Formula & Symmetry & Theory & Long-wavelength limit of the optical refractive index n∞ & ε∞ & Index of refraction at 589 nm & Long-wavelength Δn & Optical anisotropy Δn (589 nm) & Abbe number \\
\hline
Cs2SrP4O12 & I-4 & r2SCAN shifted to the HSE06 gap & 1.56 & 2.43 & 1.57 & 0.018 & 0.018 & 78 \\
Cs3PmAc2Se6 & C2/m & r2SCAN+rVV10 shifted to the HSE06 gap & 2.20 & 4.83 & 2.32 & 0.075 & 0.102 & 12 \\